[DFT (r2SCAN)] LaZnSbO [P4/nmm], neutral vacancy on the O sublattice: change in net magnetic moment per vacancy = 0.13 μB
[DFT (r2SCAN)] NiPd₂Te₂ [Ibam], (010) slab: oxygen adsorption energy calculated with the r²SCAN functional = 2.48 eV, adsorption energy of CO calculated with the r²SCAN functional = -0.25 eV, E_ads(O) − E_ads(CO) (r²SCAN) = 2.728 eV
[RPBE] Ti₅Se₄ [I4/m], (110) slab: RPBE ΔE_ads(*H) = 0.04 eV
[DFT (r2SCAN)] Ti₄CuN₂ [Cmcm]: atomic volume = 12 A^3/atom
[r2SCAN+rVV10] Ag₄Zn₃Al₂ [P1̄]: K_0 = 111 GPa
[evGW0 from r2SCAN] BaBi₂O₄ [C2/m]: minimum vertical QP gap in eigenvalue-only self-consistent GW with fixed W (evGW0) = 4.92 eV
[the study of a defect (r2SCAN, against HSE06's band edges)] Bi2Al4O9 [Pbam], Sn on Bi's site: defect formation enthalpy at mid-gap E_F under the growth conditions most favourable to the defect = 1.55 eV
[r2SCAN+U] vanadomalayaite (CaVSiO₅): elastic shear modulus = 74 GPa, Young's modulus E = 189 GPa